First-principles data

An In atom (with a share of the trapped electrons; neighbours O at 2.08, 2.19 and 2.24 Å; nearest metal Zn at 2.59 Å; 1.79 Å from the defect) at an O vacancy (charge 0; the missing O was bonded to 2 In and 1 Zn; nearest metals In at 1.8 Å, Zn at 2.2 Å, In at 2.5 Å, Ga at 3.3 Å and In at 3.6 Å) in amorphous InGaZnO4 of low density (4.75 g/cm³) was studied in r2SCAN ΔSCF (remark: not checked against measurements; a learned potential made the glass; includes a lasting rearrangement of the glass), where its indium 3d core-level binding energy minus its mean value in the film without defects equals -0.14 eV.